Calculated properties

formula & system & functional & lowest zone-center optical phonon frequency (negative if imaginary) [cm-1] & average ε∞ & n_avg (long-wavelength limit, mean over directions) & observed \\
\hline
phoenicochroite (Pb₂CrO₅) & -0.8% uniaxial strain along [100] & DFT (PBEsol) & 29.42 & 5.493 & 2.344 & unstrained Pb2CrO5 (phoenicochroite, C2/m): refractive index 2.34 (single crystal, at 589 nm, least principal value) \\